First-principles data

| compound | symmetry | theory | result |
|---|---|---|---|
| C22H18F4I2N2S2 | P-1 | r2SCAN+rVV10 | mean Bader basin volume (C) 9.9 Å³; mean Bader basin volume (H) 6.1 Å³; mean Bader basin volume (N) 15.2 Å³; mean Bader basin volume (S) 29.9 Å³; mean Bader basin volume (I) 41.8 Å³; mean Bader basin volume (F) 15.4 Å³ |
| C15H8Cl4N2O | P-1 | r2SCAN+rVV10 | mean Bader basin volume (C) 9.1 Å³; mean Bader basin volume (H) 5.7 Å³; mean Bader basin volume (O) 18.4 Å³; mean Bader basin volume (N) 14.2 Å³; mean Bader basin volume (Cl) 29.3 Å³ |
| Cu12Zn3Ga | P4/mmm | r²SCAN | mean Bader basin volume (Cu) 12.0 Å³; mean Bader basin volume (Zn) 11.7 Å³; mean Bader basin volume (Ga) 12.7 Å³ |
| Hf2ZrNi2Rh2As4 | Pm | r²SCAN | mean Bader basin volume (Hf) 13.6 Å³; mean Bader basin volume (Zr) 13.3 Å³; mean Bader basin volume (Ni) 12.9 Å³; mean Bader basin volume (Rh) 18.3 Å³; mean Bader basin volume (As) 20.0 Å³ |
| CaMg2Rh | Pnma | r²SCAN | mean Bader basin volume (Ca) 15.5 Å³; mean Bader basin volume (Mg) 10.2 Å³; mean Bader basin volume (Rh) 51.4 Å³ |
| Ba2In3Ga4Al | P-4m2 | r²SCAN | mean Bader basin volume (Ba) 27.8 Å³; mean Bader basin volume (In) 26.6 Å³; mean Bader basin volume (Ga) 24.7 Å³; mean Bader basin volume (Al) 20.0 Å³ |
| Zr4Nb2C3Sb3 | C2/c | r²SCAN | mean Bader basin volume (Zr) 13.5 Å³; mean Bader basin volume (Nb) 14.3 Å³; mean Bader basin volume (C) 14.3 Å³; mean Bader basin volume (Sb) 27.4 Å³ |
| Ba2Pd4GeAs3 | P-4m2 | r²SCAN | mean Bader basin volume (Ba) 24.2 Å³; mean Bader basin volume (Pd) 20.0 Å³; mean Bader basin volume (Ge) 18.6 Å³; mean Bader basin volume (As) 21.2 Å³ |
| RhPdZn2 | P4/mmm | r²SCAN | mean Bader basin volume (Rh) 16.6 Å³; mean Bader basin volume (Pd) 16.1 Å³; mean Bader basin volume (Zn) 10.7 Å³ |
| MgCuIn2 | P4mm | r²SCAN | mean Bader basin volume (Mg) 7.1 Å³; mean Bader basin volume (Cu) 22.5 Å³; mean Bader basin volume (In) 25.8 Å³ |
| BaZnAlSi2 | I-4m2 | r²SCAN | mean Bader basin volume (Ba) 24.8 Å³; mean Bader basin volume (Zn) 16.6 Å³; mean Bader basin volume (Al) 11.0 Å³; mean Bader basin volume (Si) 26.1 Å³ |
| La4AuGe3 | Pmm2 | r²SCAN | mean Bader basin volume (La) 25.1 Å³; mean Bader basin volume (Au) 31.6 Å³; mean Bader basin volume (Ge) 29.4 Å³ |
| Ti3TaC2 | R-3m | r²SCAN | mean Bader basin volume (Ti) 11.6 Å³; mean Bader basin volume (Ta) 19.5 Å³; mean Bader basin volume (C) 13.0 Å³ |
| La6Ge2PN | P2_1/c | r2SCAN+rVV10 | mean Bader basin volume (La) 26.8 Å³; mean Bader basin volume (Ge) 36.4 Å³; mean Bader basin volume (P) 30.1 Å³; mean Bader basin volume (N) 16.4 Å³ |
| uranium tetraboride (UB4) | P4/mbm | r²SCAN | mean Bader basin volume (U) 18.3 Å³; mean Bader basin volume (B) 8.1 Å³ |
| trolleite (Al4(PO4)3(OH)3) | - | r²SCAN | mean Bader basin volume (Al) 3.2 Å³; mean Bader basin volume (H) 2.0 Å³; mean Bader basin volume (P) 2.6 Å³; mean Bader basin volume (O) 14.1 Å³ |
| Mn3Ir | Pmmn | r²SCAN | mean Bader basin volume (Mn) 11.7 Å³; mean Bader basin volume (Ir) 21.7 Å³ |
| TlDyTe2 | R-3m | r2SCAN+rVV10 | mean Bader basin volume (Tl) 31.8 Å³; mean Bader basin volume (Dy) 18.0 Å³; mean Bader basin volume (Te) 42.9 Å³ |
| NaLiScCl5 | C2/c | r2SCAN+rVV10 | mean Bader basin volume (Na) 10.8 Å³; mean Bader basin volume (Li) 3.5 Å³; mean Bader basin volume (Sc) 9.6 Å³; mean Bader basin volume (Cl) 33.3 Å³ |
| Ba2MnUO6 | Fm-3m | r2SCAN+U | mean Bader basin volume (Ba) 23.2 Å³; mean Bader basin volume (Mn) 9.4 Å³; mean Bader basin volume (U) 13.6 Å³; mean Bader basin volume (O) 13.9 Å³ |
| RbYPuCl6 | P-31c | r2SCAN+U | mean Bader basin volume (Rb) 29.9 Å³; mean Bader basin volume (Y) 14.1 Å³; mean Bader basin volume (Pu) 24.5 Å³; mean Bader basin volume (Cl) 36.8 Å³ |
| Ni20Ga3B6 | Fm-3m | r²SCAN | mean Bader basin volume (Ni) 10.2 Å³; mean Bader basin volume (Ga) 11.2 Å³; mean Bader basin volume (B) 7.1 Å³ |
| Sr2InReN4 | P-1 | r²SCAN | mean Bader basin volume (Sr) 18.3 Å³; mean Bader basin volume (In) 27.4 Å³; mean Bader basin volume (Re) 13.0 Å³; mean Bader basin volume (N) 17.3 Å³ |
| CaAu4Sb | F-43m | r²SCAN | mean Bader basin volume (Ca) 13.5 Å³; mean Bader basin volume (Au) 21.2 Å³; mean Bader basin volume (Sb) 27.1 Å³ |
| Li8InO6 | R-3 | r²SCAN | mean Bader basin volume (Li) 2.9 Å³; mean Bader basin volume (In) 11.4 Å³; mean Bader basin volume (O) 16.6 Å³ |
| CaHfRh4Si4 | P4/mmm | r²SCAN | mean Bader basin volume (Ca) 12.5 Å³; mean Bader basin volume (Hf) 14.5 Å³; mean Bader basin volume (Rh) 18.8 Å³; mean Bader basin volume (Si) 13.9 Å³ |
| SrRh3C | Pm-3m | r²SCAN | mean Bader basin volume (Sr) 14.6 Å³; mean Bader basin volume (Rh) 17.2 Å³; mean Bader basin volume (C) 8.3 Å³ |
| AgSF | P-1 | r²SCAN | mean Bader basin volume (Ag) 17.7 Å³; mean Bader basin volume (S) 19.0 Å³; mean Bader basin volume (F) 14.3 Å³ |
| C6H14N4S2 | P-1 | r2SCAN+rVV10 | mean Bader basin volume (C) 9.5 Å³; mean Bader basin volume (H) 5.1 Å³; mean Bader basin volume (N) 16.1 Å³; mean Bader basin volume (S) 31.1 Å³ |
| BiSbTe2 | P3m1 | r2SCAN+rVV10 | mean Bader basin volume (Bi) 30.1 Å³; mean Bader basin volume (Sb) 29.6 Å³; mean Bader basin volume (Te) 38.9 Å³ |
| MnNp2N3 | Immm | r²SCAN | mean Bader basin volume (Mn) 10.8 Å³; mean Bader basin volume (Np) 16.9 Å³; mean Bader basin volume (N) 11.3 Å³ |
| Rb3SnS3 | C2/m | r2SCAN+rVV10 | mean Bader basin volume (Rb) 29.6 Å³; mean Bader basin volume (Sn) 21.2 Å³; mean Bader basin volume (S) 39.6 Å³ |